First-principles data

wurtzite gallium nitride (P6₃mc, No. 186), Mn dopant on a Ga site paired with a vacancy on the Ga sublattice (Mn_Ga–V_Ga), charge -2, spin 3/2, about Cs symmetry, nucleus: Ga with 4 N at 1.94 to 1.95 Å, 3.2 Å from the atom with the most spin, mean of 2 alike, the higher in isotropic coupling's size of 2 such / PBEsol on HSE06 geometries (remark: may be spin-contaminated) / ⁶⁹Ga quadrupole coupling constant: -3.85 MHz / atomic spin population (Voronoi partitioning): 0.016 electrons
monoclinic gallium oxide, Ca dopant on a Ga site paired with a H interstitial (Ca_Ga–Hᵢ), charge +1, spin 1/2, on the Ga site with 6 O at a mean 2.00 Å, about C1 symmetry, nucleus: Ga with 6 O at 1.94 to 2.07 Å, 2.07 Å from the atom with the most spin / r2SCAN on HSE06 geometries / ⁶⁹Ga quadrupole coupling constant: 13.8 MHz / atomic spin population (Voronoi partitioning): -0.006 electrons